First-principles data

bare Al(111) surface, C atom (in CO; bonded to O, and to Al of the surface) of the adsorbed product of the step Ru(dmbd)(CO)3 → Ru(dmbd)(CO)2* + CO* (dmbd = 2,3-dimethylbutadiene), 0.91 nm⁻² coverage by PBEsol ΔSCF on r2SCAN+rVV10 geometries (remark: not checked against measurements; the product may have lower forms) -> C 1s CLS with the bare-surface work function added, vs. gaseous Ru(dmbd)(CO)3 (C site bonded to O and Ru) -3.15 eV
Ga1 P1 in F-43m, #216, APB on (110), after in-plane rigid-body translation from the ideal structure, 3% tensile strain normal to the plane, including work against the constant stress by HSE06 on r2SCAN geometries (remark: not checked against measurements) -> planar fault energy 581 mJ/m²
Ge-substituted InP (F-43m, 3.7% Ge occupancy on the P site, 7.3×10²⁰ cm⁻³), periodic doping, neutral charge state, lattice vectors held at pristine r2SCAN+rVV10 values, SOC off by r2SCAN (remark: the same calculation in HSE06 missed its lab check) -> calculated ΔEg (undoped host, same hole density, jellium background) 0.014 eV, blue shift of the absorption edge of the undoped host at the same hole concentration in jellium 0.373 eV, hole effective mass from the plasma frequency (undoped host in jellium, same p) 0.520 m0, unscreened plasmon energy of the undoped host at matched hole density in a homogeneous neutralizing background 1.39 eV
a-In-Zn-O (cation ratio In:Zn = 5:1), O atom (bonded to 3 In and 1 Zn; to 2 In and 2 Zn without the defect; 2.89 Å from the defect) at an O vacancy holding two H (charge +2; as one H on metal and a hydroxyl; the missing O was bonded to 4 In and 1 Zn; nearest metals Zn at 2.0 Å, In at 2.3 Å, In at 2.6 Å, In at 2.7 Å and In at 2.8 Å) by LAK on r2SCAN geometries (remark: such values missed their lab check; a learned potential made the glass) -> ¹⁷O NMR quadrupolar coupling parameter C_Q -2.33 MHz
amorphous 2:2:1 indium-gallium-zinc oxide, 28 Ga atoms, defect-free, melt-quenched sample 5 by HSE06 on r2SCAN geometries (remark: such values missed their lab check; a learned potential made the glass) -> overall mean magnitude of the ⁷¹Ga NMR quadrupolar coupling C_Q 16.3 MHz, mean absolute ⁷¹Ga quadrupolar coupling constant C_Q over the 14 sites coordinated by 4 O atoms 17.5 MHz, mean absolute ⁷¹Ga quadrupolar coupling constant C_Q over the 12 sites coordinated by 5 O atoms 13.9 MHz
wurtzite AlN in P63mc, interstitial Al, charge +2, spin 1/2, about C3v symmetry by HSE06 (remark: this charge is never the stable one) -> total aluminum spin population 0.59 electrons, total nitrogen spin population 0.41 electrons
gaseous B(vinyl)3⁻, doublet, anion of: trivinylborane by ωB97X-D3(BJ) -> zero-point vibrational energy 3.506 eV
bare Ru(0001), surface Ru atom (bonded to 9 Ru, and to Ta of the adsorbate; level with the adsorbate-free surface's top heavy atom) beside intact adsorbed TaF5, coverage 0.99 per nm² by r2SCAN+rVV10 -> minimum Ru–Ru bond length 2.57 Å, longest Ru-Ru bond distance 2.78 Å, Ru–Ta bond length to the adsorbate 2.69 Å
gas-phase dissociative ionization e⁻ + Mo(cod)(CO)4 → Mo(CO)4 + cod⁺ + 2 e⁻, cod: 1,5-cyclooctadiene by r2SCAN-D4//ωB97X-D3(BJ) (remark: not checked against measurements) -> reaction threshold energy from thermochemistry at 0 K 10.51 eV
amorphous HfO2 with a surface OH density of 6.7 nm⁻², band of the bend of OH bonded to two Hf (the 2nd highest in wavenumber of 5 such; 2 modes per cell), 1.2 nm² supercell by rev-vdW-DF2 (remark: such values missed their lab check in r2SCAN+rVV10; one small patch, and a learned potential made the glass) -> intensity-weighted band centre (harmonic) 938 cm⁻¹
a Si dangling bond (backed by two O and one Si) near the interface of SiO2 on Si0.75Ge0.25(110) strained to Si, 1.4 Å into the amorphous SiO2 from interface 1, total charge 0, reaction: Si-H + H′2 → Si-H′ + HH′ by HISS (remark: one path at one site in one model; the same calculation in HSE06 missed its lab check) -> energy of the initial state with respect to a lone neutral passivated site and a free H2 molecule 0.45 eV, energy of the activated complex (ref. charge-neutral passivated site alone and free H2) 2.63 eV, energy of the reaction end point, taking the isolated charge-neutral passivated site plus H2(g) as zero 0.06 eV
aqueous conversion of [Fe(C2H4NO2)(OH)(H2O)3]⁺ (octahedral, sextet, ligand bound by 1 amine N and 1 carboxyl O) to [Fe(C2H5NO2)(OH)2(H2O)3]⁺ (octahedral, sextet, ligand bound by 1 carboxyl O, protonated at amine N), balanced by liquid water; ligand, in any protonation state: glycinate by r2SCAN-D4/SMD//B3LYP-D4 with no outer waters (remark: not checked against measurements) -> ΔG° at 25 °C 4.8 kJ mol⁻¹
2×1-reconstructed clean Si(001) surface at +3.0% biaxial in-plane strain, reaction AsH3(g) → AsH2* + H* (dissociative adsorption) at the two atoms of one dimer (bare Si and bare Si), surface cell area 2.51 nm² by rev-vdW-DF2//r2SCAN+rVV10 (remark: r2SCAN+rVV10 missed its lab check on barriers) -> activation energy from the adsorbed state 0.50 eV, ETS relative to separated reactants -0.35 eV, reverse activation barrier Ea(rev) 2.00 eV
gaseous Mn(CO)⁺, septet, cation of: carbonylmanganese by ωB97X-D3(BJ) -> vibrational wavenumber in the harmonic approximation (mode 1 out of 4, lowest first) 147 cm⁻¹, vibrational wavenumber in the harmonic approximation (mode 2 out of 4, lowest first) 152 cm⁻¹, vibrational wavenumber in the harmonic approximation (mode 3 out of 4, lowest first) 201 cm⁻¹, vibrational wavenumber in the harmonic approximation (mode 4 out of 4, lowest first) 2341 cm⁻¹
the gas-phase dissociation InBr3(NHMe2) → InBr3 + HNMe2 by ωB97M-V//ωB97X-D3(BJ) (remark: not checked against measurements) -> bond dissociation energy at 0 K 1.44 eV
Ca1 Si2 in R-3m, #166, 0.2 at% Si above stoichiometry by RPBE + transition-state theory with r2SCAN vibrations (remark: the same calculation in r2SCAN missed its lab check on diffusion in compounds; a lower path may exist) -> activation energy for net-transport (non-tracer) diffusion of whole formula units in the basal plane at 300 °C 1.34 eV, common logarithm of the basal-plane net-transport diffusivity (not the tracer value) of whole formula units in cm²/s at 100 °C -19.4, common logarithm of the basal-plane net-transport diffusivity (not the tracer value) of whole formula units in cm²/s at 300 °C -13.1, common logarithm of the basal-plane net-transport diffusivity (not the tracer value) of whole formula units in cm²/s at 400 °C -11.4
the reaction SiHN(CH3)2* → SiN(CH3)2* + H* on Si-terminated IrSi(011) (axes b < a < c) by harmonic transition-state theory on optB88-vdW//rev-vdW-DF2 (remark: the same calculation in rev-vdW-DF2 missed its lab check on barriers; the saddle has no imaginary mode on a rigid slab) -> log10 of the forward rate constant in s⁻¹ at 200 °C 3.0, log10 of the forward rate constant in s⁻¹ at 300 °C 4.9, log10 of the forward rate constant in s⁻¹ at 400 °C 6.3, lg(k_rev/s⁻¹) at 300 °C, site-normalised, unit coverages 8.2
the reaction Ir(acac)3(g) + 5/8 chd(g) → Ir(s) + 9/8 C6H6(g) + 29/8 CH3CHO(g) + 19/8 CH2CO(g), acac: acetylacetonate, chd: 1,3-cyclohexadiene by rev-vdW-DF2 (remark: this method missed its lab check, putting depositions too far uphill) -> electronic energy change of the reaction, ΔE 4.19 eV, Gibbs free energy of reaction at 200 °C and 1 bar partial pressure of each gas -1.01 eV, Gibbs free energy of reaction at 300 °C and 1 bar partial pressure of each gas -1.96 eV, Gibbs free energy of reaction at 400 °C and 1 bar partial pressure of each gas -2.91 eV
W in place of one Ti atom in the top plane of the Si/Ti-terminated C54-TiSi2(131) surface, lattice parameters a < b < c by rev-vdW-DF2 -> z(W) − z(top atoms of clean surface) -0.34 Å, off-site relaxation distance of tungsten 0.29 Å, distance from the tungsten atom to its nearest silicon neighbor 2.49 Å, distance from the tungsten atom to its nearest titanium neighbor 2.82 Å, Bader charge on W 0.01 e, largest atomic displacement in the host lattice 0.16 Å
AlEt3 adsorbed on dried amorphous SiO2, with strained, exposed Si and 1.4 free OH per nm², associative (non-dissociative) adsorption at 0.69 nm⁻² by HSE06-D3//r2SCAN+rVV10 (remark: the same calculation in r2SCAN+rVV10 missed its lab check; one small patch, and a learned potential made the glass; counts from the monomer, though the vapour can be largely dimers; the surface is metastable, as it has a lower form; at best metastable, as a reacted form is lower in r2SCAN+rVV10) -> adsorption energy (negative if bound) -1.27 eV
As1 B1 in F-43m, #216, interstitial Frank partial, 1/3⟨111⟩ partial dislocation, line along ⟨110⟩, fault in the (111) plane, core configuration of lowest energy found, periodic dipoles with 17 Å between cores by r2SCAN (remark: not checked against measurements) -> elastic energy prefactor Kb²/(4π) of the dislocation line 0.612 eV/Å, ΔV/L, averaged over the As and B cores 3.2 Å³/Å
amorphous Si3N4 film surface with NH2 and NH site densities of 4.3 and 4.3 nm⁻², respectively, reaction RuO4 → RuO4* (in which the surface's Si-N bond parts) at a full inhibitor layer of acetic acid (bound by AcOH + NH2* → C2H3O2* + NH3; 4.3 per nm²), less one molecule per cell,, 10 Pa gas pressure, 1.16 nm² cell by transition-state theory on r2SCAN+rVV10 (remark: not checked against measurements; an upper limit; from a constrained structure, not a true saddle; its edge-sharing tetrahedra may be unusually reactive; one patch of a glass that a learned potential made; other bonds change too; the slab has a lower form; the true top may be higher; with estimated vibrations) -> log10 A (s⁻¹), reaction from the adsorbed state, 250 °C 12.3, log10 of the first-order rate constant for reaction of the adsorbed species, in s⁻¹, at 250 °C -4.4
β-Ga2O3 (C2/m) with 4.17% Ta occupancy of the Ga sublattice (N_Ta = 1.6×10²¹ cm⁻³), periodic supercell, dopant charge state q = 0, site next to 6 O, undoped r2SCAN cell parameters, SOC not included by r2SCAN (remark: not checked against measurements; one dopant per cell can't show mixed charge states) -> n/ND 1
bare Mo(110), MoOCl4 adsorbed on a full inhibitor layer of acetic acid (bound by AcOH → C2H3O* + O* + ½ H2; 3.9 per nm²), 1.54 nm² cell by rev-vdW-DF2//r2SCAN+rVV10 (remark: not checked against measurements) -> molecular adsorption energy, E(surface + molecule) − E(surface) − E(molecule) -1.60 eV
gas-phase silylation Ru(C2H5)Cp(CO)2 + SiH4 → Ru(SiH3)Cp(CO)2 + C2H6 by transition-state theory with Eckart tunneling on r2SCAN-D4//ωB97X-D3(BJ) (remark: not checked against measurements; part of the path wasn't followed, so the barrier may be higher) -> log10(k∞/cm³ molecule⁻¹ s⁻¹) at 100 °C -32.5, log10(k∞/cm³ molecule⁻¹ s⁻¹) at 200 °C -28.4, log10(k∞/cm³ molecule⁻¹ s⁻¹) at 300 °C -25.7, log10(k∞/cm³ molecule⁻¹ s⁻¹) at 400 °C -23.7
dissociative electron ionisation of an isolated SiHFClI molecule giving neutral SiHFCl, I⁺ and 2 outgoing electrons by CCSD(T)//ωB97X-D3(BJ) (remark: not checked against measurements) -> reaction threshold energy from thermochemistry at 0 K 13.48 eV
amorphous 4:1:1 indium-gallium-zinc oxide, O atom (bonded to 3 In and 1 Zn; 3.03 Å from the defect) at an O vacancy (charge +2; the missing O was bonded to 2 In and 2 Zn; nearest metals In at 2.0 Å, Zn at 2.4 Å, In at 2.7 Å, Zn at 2.8 Å and In at 3.4 Å) by LAK on r2SCAN geometries (remark: such values missed their lab check; a learned potential made the glass; includes a lasting rearrangement of the glass) -> ¹⁷O NMR quadrupolar coupling parameter C_Q 1.58 MHz
the gas-phase reaction RuH2(CO)4 → Ru(CO)4 + H2 by ωB97M(2)//PBE0-D3(BJ) (remark: not checked against measurements) -> reaction enthalpy ΔHr at T = 298 K 111.6 kJ mol⁻¹
interstitial oxygen in amorphous indium gallium zinc oxide (In:Ga:Zn = 5:1:3), at a site where it rests at charge 0 as a peroxide ion, with O bonded to In at 2.15 Å, In at 2.15 Å, Ga at 2.33 Å, and O bonded to Ga at 1.91 Å, In at 2.51 Å by r2SCAN (remark: a learned potential made the glass; not checked against measurements, and a related check on crystals missed; the RPA puts such levels lower in energy; one site in one model) -> (0/-2) defect level below the bottom of the conduction band 0.58 eV
hexafluorobutadiene adsorbed on bare anatase TiO2(101), coverage 0.86 per nm², intact by r2SCAN+rVV10 (remark: at best metastable, as a reacted form is lower in r2SCAN+rVV10) -> shortest bond from adsorbate F to surface Ti 2.40 Å, largest change in C-F bond length on adsorption 0.033 Å
the aqueous equilibrium C6H15NO3 ⇌ C6H14NO3⁻ + H⁺, ligand, in any protonation state: triethanolamine by ωB97M-V/SMD//B3LYP-D4 with 12 explicit outer waters plus a DLPNO-CCSD(T) correction found without them (remark: the method's mean absolute error on like measurements is 1.0 log units) -> pKa value at 25 °C 14.9
gaseous TeCl2, name: tellurium dichloride by ωB97M-V//ωB97X-D3(BJ) -> cation relaxation energy (E_relaxed − E_neutral geometry) -0.08 eV, energy change of the anion on relaxation from the neutral geometry -1.67 eV